Simulation summary

Compound, Symmetry, Theory, Energy of formation [eV per atom]
ZnAu₂SiS₄, "I4̄2m, tetragonal", vdW-DF2, -0.42
Ga3AlP3Sb, Amm2, DFT-r2SCAN, -0.44